Within transition-state theory on r²SCAN+rVV10, the reaction HfCpCl3 → Hf(C5H5)Cl2* + Cl* (HfCpCl3 = trichloro(cyclopentadienyl)hafnium) at a full inhibitor layer of acetic acid (bound by AcOH → C2H3O2* + ½ H2; 7.4 per nm²), less one molecule per cell, on clean (110) surface of tungsten (1.48 nm² surface unit cell, gas-phase pressure of 10 Pa) (remark: not checked against measurements; a product has no bond to the surface, and might desorb; its electronic state is in doubt; the inhibitors move aside, over an unknown barrier; the product can fall back, so it assumes a further step that takes 1 s; with estimated vibrations) is found to have a log10 of the site-normalized net reaction rate in s⁻¹ at 150 °C, with competing channels neglected of -30.2, a log10 of the site-normalized net reaction rate in s⁻¹ at 250 °C, with competing channels neglected of -27.3 and a log10 of the site-normalized net reaction rate in s⁻¹ at 350 °C, with competing channels neglected of -25.3.

The reaction [C2F3O2]* + Ru(EtCp)2 → EtCp* + [C2F3O2]Ru(EtCp) (Ru(EtCp)2 = bis(ethylcyclopentadienyl)ruthenium) at a full inhibitor layer of CF3COOH (bound by CF3COOH + OH* → C2O2F3* + H2O; 3.4 per nm²) on amorphous SiO2 with 4.1 OH per nm² (1.45 nm² cell, gas at 10 Pa) was studied in transition-state theory on HSE06-D3(BJ)//r²SCAN+rVV10 (remark: not checked against measurements; crowded by its periodic images; from a constrained structure, not a true saddle; one patch of a glass that a learned potential made; the slab has a lower form; with estimated vibrations), where its log10 of the site-normalized net reaction rate in s⁻¹ at 150 °C, with competing channels neglected equals -41.2, its log10 of the site-normalized net reaction rate in s⁻¹ at 250 °C, with competing channels neglected equals -34.0 and its log10 of the site-normalized net reaction rate in s⁻¹ at 350 °C, with competing channels neglected equals -29.0.

The reaction [C6H13S]* + HfCl4 → Cl* + [C6H13S]HfCl3* at a full inhibitor layer of hexanethiol (bound by HexSH → C6H13S* + ½ H2; 5.7 per nm²), less one molecule per cell, on clean (0001) surface of ruthenium (1.57 nm² surface unit cell, gas-phase pressure of 10 Pa) was studied in transition-state theory on r²SCAN+rVV10 (remark: not checked against measurements; from a constrained structure, not a true saddle; the product can fall back, so it assumes a further step that takes 1 s; the top may be a constrained point on the way into the layer; with estimated vibrations), where its log10 of the site-normalized net reaction rate in s⁻¹ at 150 °C, with competing channels neglected equals -6.0, its log10 of the site-normalized net reaction rate in s⁻¹ at 250 °C, with competing channels neglected equals -5.0 and its log10 of the site-normalized net reaction rate in s⁻¹ at 350 °C, with competing channels neglected equals -5.3.

Within transition-state theory on optB88-vdW//r²SCAN+rVV10, the reaction [C4H12NSi]* + Ru(tmm)(CO)3 → [C4H12NSi]Ru(tmm)(CO)2* + CO (Ru(tmm)(CO)3 = tricarbonyl(trimethylenemethane)ruthenium) at a full inhibitor layer of bis(dimethylamino)dimethylsilane (bound by SiMe2(NMe2)2 + H* → SiC4H12N* + C2H7N; 1.4 per nm²), less one molecule per cell, on Cu2O(100) with 5.6 bridging OH per nm² (a model of copper's native oxide) (1.43 nm² cell, gas at 10 Pa) (remark: not checked against measurements; an unconfirmed saddle; with estimated vibrations) is found to have a log10 of the site-normalized net reaction rate in s⁻¹ at 150 °C, with competing channels neglected of -17.5, a log10 of the site-normalized net reaction rate in s⁻¹ at 250 °C, with competing channels neglected of -14.3 and a log10 of the site-normalized net reaction rate in s⁻¹ at 350 °C, with competing channels neglected of -12.1.